Relaxed structures from a DFT study of these cases, among others:
- the reaction Ga(OCH3)2* + F* + CH3OH(g) → Ga(OCH3)3* + HF(g) at the added Ga atom (originally bonded to 6 F) on GaF3(01-12) with one added GaF3 unit
- the reaction Ga(OCH3)3* → Ga(OCH3)3(g) at the added Ga atom (originally bonded to 6 F) on GaF3(01-12) with one added GaF3 unit
- the reaction Ga* + 3 F* → GaF3(g) at the added Ga atom (originally bonded to 6 F) on GaF3(01-12) with one added GaF3 unit
- the reaction Ga* + 3 F* + 3 CH3OH(g) → Ga(OCH3)3(g) + 3 HF(g) at the added Ga atom (originally bonded to 6 F) on GaF3(01-12) with one added GaF3 unit
- the etch reaction GaF3(s) + 3 CH3OH(g) → Ga(OCH3)3(g) + 3 HF(g) of bulk GaF3 (R-3c)
- gaseous Ga(OCH3)3
- the reaction Ga(OCH3)2* + F* + Si(CH3)3(OCH3)(g) → Ga(OCH3)3* + SiF(CH3)3(g) at the added Ga atom (originally bonded to 6 F) on GaF3(01-12) with one added GaF3 unit
- the reaction Ga* + 3 F* + 3 Si(CH3)3(OCH3)(g) → Ga(OCH3)3(g) + 3 SiF(CH3)3(g) at the added Ga atom (originally bonded to 6 F) on GaF3(01-12) with one added GaF3 unit

They can include metastable forms and reference structures, such as a clean host or a free molecule. Learned potentials proposed many of the starting structures, and made any amorphous part.

A slab (C3F144Ga49H9O3), relaxed in r2SCAN+rVV10 with the first 56 atoms held:
208
Lattice="14.2072 0 0 0.9766 14.1736 0 0 0 32.5" pbc="T T F"
F 6.819 0.623 6
F 13.922 0.623 6
F 3.511 4.167 6.001
F 10.614 4.166 6
F 7.306 7.71 6
F 14.411 7.71 6.001
F 3.999 11.253 6.001
F 11.103 11.253 6
F 2.131 0.551 7.268
F 9.235 0.551 7.268
F 4.355 1.89 7.332
F 11.459 1.89 7.331
F 5.927 4.095 7.269
F 13.031 4.095 7.268
F 1.047 5.433 7.332
F 8.151 5.433 7.331
F 2.62 7.638 7.269
F 9.723 7.638 7.268
F 4.843 8.977 7.332
F 11.947 8.977 7.331
F 6.415 11.182 7.269
F 13.519 11.181 7.269
F 1.536 12.52 7.332
F 8.639 12.52 7.331
Ga 0.254 0.226 7.605
Ga 7.357 0.226 7.605
Ga 4.05 3.77 7.606
Ga 11.153 3.77 7.605
Ga 0.742 7.313 7.606
Ga 7.846 7.313 7.605
Ga 4.538 10.857 7.606
Ga 11.642 10.857 7.605
Ga 3.792 0.278 8.02
Ga 10.896 0.278 8.02
Ga 0.484 3.821 8.02
Ga 7.588 3.821 8.02
Ga 4.28 7.365 8.02
Ga 11.384 7.365 8.02
Ga 0.973 10.908 8.02
Ga 8.076 10.908 8.02
F 7.137 2.047 8.249
F 14.241 2.047 8.249
F 2.252 3.317 8.225
F 9.355 3.317 8.225
F 3.829 5.591 8.25
F 10.933 5.591 8.249
F 6.048 6.86 8.226
F 13.151 6.86 8.225
F 7.626 9.134 8.249
F 14.729 9.134 8.25
F 2.74 10.403 8.226
F 9.844 10.403 8.225
F 4.318 12.678 8.249
F 11.421 12.678 8.249
F 6.536 13.947 8.225
F 13.639 13.947 8.225
F 4.575 3.444 9.465
F 11.671 3.445 9.464
F 1.242 7 9.49
F 8.358 6.994 9.464
F 5.07 10.529 9.458
F 12.141 10.565 9.499
F 1.751 14.071 9.462
F 8.852 14.083 9.468
F 3.41 0.881 9.709
F 10.521 0.867 9.714
F 7.212 4.424 9.709
F 14.324 4.404 9.715
F 3.937 7.97 9.712
F 11.022 7.973 9.702
F 7.712 11.519 9.709
F 14.793 11.514 9.702
F 2.953 11.51 10.821
F 5.759 0.891 10.853
F 12.87 0.882 10.867
F 1.014 2.219 10.892
F 8.112 2.249 10.876
F 2.468 4.405 10.861
F 9.563 4.435 10.867
F 4.852 5.775 10.877
F 11.917 5.778 10.866
F 6.272 7.997 10.895
F 1.518 9.311 10.886
F 8.599 9.34 10.873
F 10.058 11.543 10.915
F 5.296 12.873 10.867
F 12.401 12.871 10.925
F 13.377 7.956 10.968
Ga 0.461 0.448 11.215
Ga 7.563 0.475 11.219
Ga 4.273 4.009 11.216
Ga 11.37 4.009 11.218
Ga 8.066 7.56 11.22
Ga 4.749 11.093 11.205
Ga 0.993 7.524 11.278
Ga 11.859 11.097 11.296
Ga 1.207 11.086 11.444
Ga 4.02 0.47 11.473
Ga 11.118 0.473 11.488
Ga 0.722 3.992 11.484
Ga 7.819 4.025 11.475
Ga 4.534 7.552 11.484
Ga 11.607 7.557 11.46
Ga 8.308 11.117 11.479
F 2.213 0.038 11.824
F 9.304 0.066 11.84
F 3.738 2.297 11.845
F 10.822 2.306 11.83
F 6.015 3.591 11.836
F 13.116 3.572 11.822
F 7.512 5.851 11.838
F 2.765 7.056 11.786
F 9.793 7.118 11.787
F 4.223 9.384 11.845
F 11.286 9.375 11.815
F 6.495 10.687 11.819
F 13.628 10.65 11.833
F 0.919 12.919 11.833
F 7.995 12.947 11.84
F 0.432 5.798 11.858
F 0.086 1.042 13.013
F 7.166 1.127 12.987
F 3.899 4.643 12.993
F 11.001 4.632 12.997
F 0.817 8.063 13.045
F 7.802 8.198 13.024
F 4.377 11.747 12.969
F 11.561 11.677 13.087
F 4.552 0.127 13.238
F 11.653 0.18 13.243
F 1.277 3.621 13.238
F 8.348 3.675 13.235
F 11.885 7.158 13.244
F 8.828 10.787 13.233
F 1.825 10.867 13.188
F 5.077 7.227 13.251
F 12.255 9.462 14.334
F 2.435 0.978 14.405
F 9.529 1.094 14.438
F 13.393 4.499 14.406
F 8.664 5.995 14.405
F 6.734 11.692 14.411
F 13.892 11.837 14.394
F 4.827 2.435 14.494
F 11.941 2.445 14.499
F 6.261 4.564 14.476
F 1.708 5.903 14.515
F 3.008 8.178 14.496
F 5.364 9.535 14.503
F 9.086 13.119 14.501
Ga 0.633 0.716 14.715
Ga 7.734 0.741 14.679
Ga 4.454 4.241 14.684
Ga 11.587 4.248 14.685
Ga 8.275 7.774 14.737
Ga 4.943 11.323 14.653
F 13.701 7.043 14.914
Ga 1.247 7.689 14.895
Ga 12.107 11.295 14.858
F 2.002 13.075 14.881
F 14.754 9.524 14.951
Ga 1.394 11.258 15.01
Ga 4.236 0.67 15.082
Ga 11.313 0.7 15.093
Ga 0.987 4.218 15.072
Ga 8.08 4.246 15.075
Ga 11.985 7.726 15.09
Ga 4.776 7.774 15.104
F 10.084 8.028 15.089
Ga 8.526 11.341 15.08
F 3.278 10.855 15.319
F 6.093 0.291 15.4
F 13.19 0.294 15.423
F 2.837 3.757 15.423
F 9.928 3.812 15.367
F 6.629 7.304 15.394
F 8.042 9.479 15.4
F 10.333 10.894 15.37
F 4.779 12.981 15.443
F 11.805 13.076 15.385
F 0.539 2.372 15.484
F 7.592 2.412 15.461
F 4.317 5.915 15.458
F 11.475 5.88 15.546
F 12.732 10.842 16.549
F 3.801 1.19 16.689
F 10.983 1.272 16.711
F 0.548 4.759 16.677
F 7.778 4.88 16.673
O 1.172 8.088 16.735
F 4.486 8.305 16.743
F 8.105 11.851 16.697
O 12.476 8.29 16.804
O 1.076 10.999 16.82
Ga 14.067 9.464 17.112
H 2.597 6.804 17.515
H 10.767 9.3 17.49
H 14.505 12.807 17.528
H 2.066 12.574 17.727
C 1.679 7.291 17.836
H 10.837 7.541 17.828
C 11.41 8.467 17.776
C 1.088 12.091 17.763
H 0.939 6.548 18.124
H 1.901 7.965 18.66
H 11.866 8.668 18.742
H 0.922 11.678 18.754
F 13.989 9.55 18.864

A slab (C3F144Ga49H9O3), relaxed in r2SCAN+rVV10 with the first 56 atoms held:
208
Lattice="14.2072 0 0 0.9766 14.1736 0 0 0 32.5" pbc="T T F"
F 6.819 0.623 6
F 13.922 0.623 6
F 3.511 4.167 6.001
F 10.614 4.166 6
F 7.306 7.71 6
F 14.411 7.71 6.001
F 3.999 11.253 6.001
F 11.103 11.253 6
F 2.131 0.551 7.268
F 9.235 0.551 7.268
F 4.355 1.89 7.332
F 11.459 1.89 7.331
F 5.927 4.095 7.269
F 13.031 4.095 7.268
F 1.047 5.433 7.332
F 8.151 5.433 7.331
F 2.62 7.638 7.269
F 9.723 7.638 7.268
F 4.843 8.977 7.332
F 11.947 8.977 7.331
F 6.415 11.182 7.269
F 13.519 11.181 7.269
F 1.536 12.52 7.332
F 8.639 12.52 7.331
Ga 0.254 0.226 7.605
Ga 7.357 0.226 7.605
Ga 4.05 3.77 7.606
Ga 11.153 3.77 7.605
Ga 0.742 7.313 7.606
Ga 7.846 7.313 7.605
Ga 4.538 10.857 7.606
Ga 11.642 10.857 7.605
Ga 3.792 0.278 8.02
Ga 10.896 0.278 8.02
Ga 0.484 3.821 8.02
Ga 7.588 3.821 8.02
Ga 4.28 7.365 8.02
Ga 11.384 7.365 8.02
Ga 0.973 10.908 8.02
Ga 8.076 10.908 8.02
F 7.137 2.047 8.249
F 14.241 2.047 8.249
F 2.252 3.317 8.225
F 9.355 3.317 8.225
F 3.829 5.591 8.25
F 10.933 5.591 8.249
F 6.048 6.86 8.226
F 13.151 6.86 8.225
F 7.626 9.134 8.249
F 14.729 9.134 8.25
F 2.74 10.403 8.226
F 9.844 10.403 8.225
F 4.318 12.678 8.249
F 11.421 12.678 8.249
F 6.536 13.947 8.225
F 13.639 13.947 8.225
F 4.574 3.444 9.465
F 11.674 3.442 9.462
F 1.241 6.998 9.489
F 8.355 6.994 9.463
F 5.07 10.529 9.457
F 12.139 10.566 9.501
F 1.749 14.072 9.464
F 8.852 14.084 9.467
F 3.41 0.881 9.708
F 10.524 0.864 9.716
F 7.211 4.425 9.708
F 14.326 4.402 9.717
F 3.939 7.97 9.712
F 11.026 7.976 9.702
F 7.715 11.519 9.709
F 14.792 11.516 9.701
F 2.952 11.509 10.818
F 5.759 0.892 10.852
F 12.87 0.88 10.873
F 1.013 2.218 10.896
F 8.112 2.249 10.873
F 2.468 4.404 10.863
F 9.564 4.432 10.861
F 4.853 5.774 10.877
F 11.92 5.777 10.865
F 6.273 7.997 10.899
F 1.518 9.31 10.877
F 8.599 9.339 10.874
F 10.06 11.544 10.919
F 5.295 12.874 10.865
F 12.401 12.867 10.93
F 13.377 7.954 10.975
Ga 0.461 0.447 11.219
Ga 7.563 0.475 11.219
Ga 4.273 4.009 11.218
Ga 11.371 4.007 11.213
Ga 8.066 7.559 11.222
Ga 4.749 11.093 11.203
Ga 0.995 7.524 11.277
Ga 11.859 11.094 11.301
Ga 1.207 11.084 11.442
Ga 4.02 0.47 11.474
Ga 11.118 0.471 11.491
Ga 0.723 3.992 11.488
Ga 7.819 4.025 11.473
Ga 4.535 7.551 11.485
Ga 11.605 7.555 11.461
Ga 8.309 11.116 11.48
F 2.213 0.037 11.825
F 9.303 0.066 11.841
F 3.738 2.297 11.845
F 10.824 2.304 11.829
F 6.016 3.588 11.834
F 13.116 3.573 11.824
F 7.512 5.849 11.838
F 2.766 7.053 11.782
F 9.792 7.108 11.773
F 4.22 9.384 11.842
F 11.287 9.374 11.82
F 13.629 10.646 11.832
F 6.495 10.686 11.816
F 0.92 12.916 11.835
F 7.994 12.947 11.837
F 0.434 5.799 11.861
F 0.086 1.041 13.019
F 7.166 1.128 12.985
F 3.899 4.641 12.995
F 11.001 4.632 12.989
F 0.832 8.074 13.041
F 7.819 8.192 13.029
F 4.373 11.75 12.964
F 11.569 11.665 13.098
F 4.552 0.131 13.239
F 11.649 0.166 13.246
F 1.276 3.616 13.243
F 8.353 3.674 13.231
F 5.078 7.223 13.249
F 8.832 10.788 13.231
F 1.822 10.861 13.187
F 11.853 7.17 13.25
F 2.435 0.982 14.403
F 9.529 1.087 14.446
F 13.393 4.472 14.426
F 8.672 5.994 14.406
F 12.25 9.449 14.371
F 6.734 11.697 14.391
F 13.89 11.828 14.402
F 4.826 2.439 14.507
F 11.935 2.432 14.472
F 6.263 4.567 14.461
F 1.72 5.895 14.496
F 3.01 8.17 14.507
F 5.367 9.535 14.478
F 9.085 13.121 14.493
Ga 4.947 11.323 14.645
Ga 0.635 0.721 14.722
Ga 7.731 0.739 14.678
Ga 4.458 4.247 14.687
Ga 11.582 4.23 14.672
Ga 8.287 7.776 14.748
F 13.701 7.01 14.862
Ga 1.242 7.675 14.888
Ga 12.103 11.292 14.877
F 1.999 13.075 14.878
F 14.752 9.514 14.96
Ga 1.396 11.253 15.007
Ga 4.234 0.668 15.084
Ga 11.314 0.696 15.095
Ga 0.994 4.223 15.079
Ga 8.079 4.247 15.069
Ga 11.988 7.723 15.103
Ga 4.786 7.779 15.099
F 10.085 8.02 15.146
Ga 8.523 11.344 15.081
F 3.283 10.854 15.31
F 6.09 0.293 15.401
F 13.194 0.301 15.43
F 2.841 3.765 15.434
F 9.926 3.803 15.364
F 6.636 7.301 15.39
F 8.034 9.487 15.388
F 10.328 10.907 15.373
F 4.779 12.978 15.439
F 11.816 13.074 15.408
F 0.55 2.379 15.502
F 7.59 2.412 15.454
F 4.327 5.92 15.464
F 11.472 5.868 15.521
F 12.746 10.808 16.55
F 3.784 1.178 16.691
F 10.996 1.298 16.705
F 0.57 4.818 16.675
F 7.767 4.87 16.669
O 1.155 8.034 16.733
F 4.519 8.337 16.734
F 8.075 11.876 16.682
O 12.513 8.262 16.822
O 1.097 10.987 16.817
Ga 14.078 9.464 17.115
H 2.536 6.627 17.381
H 13.123 6.386 17.554
H 14.555 12.774 17.601
H 2.127 12.56 17.684
C 12.468 7.213 17.835
C 1.855 7.361 17.806
C 1.159 12.064 17.775
H 11.441 6.863 17.927
H 1.135 6.855 18.446
H 2.427 8.097 18.366
H 12.786 7.653 18.776
H 1.061 11.634 18.768
F 14.059 9.537 18.869

A slab (C3F144Ga49H9O3), relaxed in r2SCAN+rVV10 with the first 56 atoms held:
208
Lattice="14.2072 0 0 0.9766 14.1736 0 0 0 32.5" pbc="T T F"
F 6.819 0.623 6
F 13.922 0.623 6
F 3.511 4.167 6.001
F 10.614 4.166 6
F 7.306 7.71 6
F 14.411 7.71 6.001
F 3.999 11.253 6.001
F 11.103 11.253 6
F 2.131 0.551 7.268
F 9.235 0.551 7.268
F 4.355 1.89 7.332
F 11.459 1.89 7.331
F 5.927 4.095 7.269
F 13.031 4.095 7.268
F 1.047 5.433 7.332
F 8.151 5.433 7.331
F 2.62 7.638 7.269
F 9.723 7.638 7.268
F 4.843 8.977 7.332
F 11.947 8.977 7.331
F 6.415 11.182 7.269
F 13.519 11.181 7.269
F 1.536 12.52 7.332
F 8.639 12.52 7.331
Ga 0.254 0.226 7.605
Ga 7.357 0.226 7.605
Ga 4.05 3.77 7.606
Ga 11.153 3.77 7.605
Ga 0.742 7.313 7.606
Ga 7.846 7.313 7.605
Ga 4.538 10.857 7.606
Ga 11.642 10.857 7.605
Ga 3.792 0.278 8.02
Ga 10.896 0.278 8.02
Ga 0.484 3.821 8.02
Ga 7.588 3.821 8.02
Ga 4.28 7.365 8.02
Ga 11.384 7.365 8.02
Ga 0.973 10.908 8.02
Ga 8.076 10.908 8.02
F 7.137 2.047 8.249
F 14.241 2.047 8.249
F 2.252 3.317 8.225
F 9.355 3.317 8.225
F 3.829 5.591 8.25
F 10.933 5.591 8.249
F 6.048 6.86 8.226
F 13.151 6.86 8.225
F 7.626 9.134 8.249
F 14.729 9.134 8.25
F 2.74 10.403 8.226
F 9.844 10.403 8.225
F 4.318 12.678 8.249
F 11.421 12.678 8.249
F 6.536 13.947 8.225
F 13.639 13.947 8.225
F 5.085 10.527 9.45
F 4.567 3.449 9.469
F 11.672 3.431 9.459
F 1.233 7.015 9.503
F 8.359 6.987 9.46
F 12.137 10.57 9.512
F 1.762 14.076 9.457
F 8.853 14.08 9.469
F 3.413 0.89 9.706
F 10.52 0.855 9.717
F 7.206 4.417 9.71
F 14.32 4.41 9.714
F 3.911 7.974 9.707
F 11.01 7.97 9.701
F 7.731 11.516 9.714
F 14.789 11.537 9.689
F 11.9 5.765 10.838
F 2.971 11.531 10.786
F 5.307 12.889 10.847
F 5.769 0.896 10.86
F 12.872 0.88 10.851
F 1.021 2.241 10.883
F 8.109 2.242 10.882
F 2.458 4.422 10.87
F 9.554 4.418 10.856
F 4.821 5.787 10.882
F 6.25 7.979 10.855
F 13.369 7.969 10.925
F 1.521 9.318 10.897
F 8.6 9.331 10.871
F 12.41 12.859 10.94
F 10.077 11.536 10.951
Ga 0.468 0.469 11.201
Ga 7.572 0.464 11.224
Ga 4.263 4.018 11.221
Ga 11.363 3.998 11.207
Ga 8.052 7.555 11.211
Ga 4.765 11.107 11.187
Ga 0.962 7.548 11.306
Ga 11.878 11.08 11.329
Ga 1.223 11.108 11.408
Ga 4.026 0.481 11.469
Ga 11.128 0.46 11.489
Ga 0.713 4.013 11.489
Ga 7.813 4.018 11.48
Ga 11.605 7.541 11.455
Ga 4.511 7.568 11.476
Ga 8.324 11.105 11.487
F 2.217 0.056 11.825
F 9.314 0.059 11.849
F 3.734 2.305 11.845
F 10.832 2.29 11.83
F 6.004 3.597 11.836
F 13.111 3.579 11.825
F 7.512 5.844 11.835
F 2.732 7.104 11.818
F 9.787 7.12 11.8
F 4.227 9.407 11.831
F 11.299 9.356 11.831
F 13.662 10.646 11.825
F 6.505 10.694 11.82
F 0.936 12.937 11.827
F 8.005 12.936 11.845
F 0.414 5.818 11.862
F 4.427 11.778 12.948
F 0.08 1.107 12.977
F 7.191 1.104 12.996
F 3.883 4.647 13
F 10.978 4.603 12.978
F 7.666 8.186 12.98
F 0.709 8.072 13.104
F 1.897 10.87 13.123
F 11.64 11.63 13.129
F 4.563 0.149 13.233
F 11.677 0.162 13.245
F 8.328 3.675 13.242
F 12.069 7.094 13.183
F 5.019 7.237 13.246
F 8.836 10.744 13.239
F 1.246 3.681 13.261
F 12.399 9.409 14.306
F 2.473 1.101 14.381
F 10.019 8.093 14.441
F 13.966 11.867 14.374
F 9.564 1.035 14.499
F 11.954 2.417 14.516
F 4.833 2.461 14.539
F 13.354 4.546 14.458
F 6.242 4.579 14.477
F 8.609 5.975 14.486
F 2.944 8.194 14.529
F 5.385 9.534 14.46
F 6.809 11.679 14.475
F 9.122 13.079 14.493
F 1.591 5.989 14.605
Ga 5.019 11.334 14.618
F 2.131 13.165 14.643
Ga 7.759 0.694 14.683
Ga 0.676 0.798 14.661
Ga 11.545 4.21 14.671
Ga 4.439 4.27 14.696
Ga 8.22 7.776 14.672
Ga 12.235 11.193 14.913
Ga 1.519 11.403 14.894
Ga 11.819 7.718 15.005
Ga 1.156 7.789 14.96
F 0.682 9.684 15.02
Ga 11.368 0.637 15.1
Ga 4.254 0.69 15.079
Ga 8.051 4.214 15.102
Ga 0.948 4.268 15.11
Ga 4.733 7.801 15.094
Ga 8.623 11.286 15.096
F 13.609 7.199 15.223
F 10.422 10.818 15.323
F 3.349 10.878 15.256
F 6.102 0.264 15.393
F 13.277 0.262 15.393
F 7.583 2.366 15.443
F 9.894 3.743 15.362
F 2.809 3.809 15.419
F 11.333 5.867 15.417
F 6.583 7.325 15.375
F 8.086 9.443 15.446
F 4.806 12.993 15.409
F 11.895 13 15.408
F 0.519 2.411 15.487
F 4.285 5.946 15.462
F 3.774 1.156 16.692
F 11.087 1.178 16.737
F 0.537 4.724 16.748
F 7.703 4.765 16.718
F 11.547 8.199 16.672
F 4.457 8.37 16.726
O 12.839 10.669 16.665
O 1.304 11.371 16.744
F 8.289 11.829 16.723
O 1.171 8.266 16.828
Ga 14.459 9.87 17.223
H 2.724 12.729 17.41
H 11.451 11.928 17.575
H 1.016 13.244 17.603
H 2.618 7.063 17.683
C 1.713 12.406 17.662
H 11.128 10.176 17.756
C 11.89 10.949 17.751
C 1.6 7.379 17.905
H 0.926 6.529 17.96
H 12.437 10.95 18.69
H 1.703 11.993 18.668
H 1.589 7.947 18.831
F 14.432 9.887 18.973
